With r²SCAN, we obtain for the (001) face of monoclinic Ru2Rh (#12) (t_film = 6.1 Å) a density of states within about 0.2 eV of the Fermi level of 1.341 states/eV per atom.